{"formula": "Ba1 Rb1 S4 Ta1", "sg": "Pnma", "xc": "r2SCAN meta-GGA", "density [g/cm³]": 4.20, "energy above competing phases [meV/atom]": -41, "cohesive energy [eV/atom]": 4.94}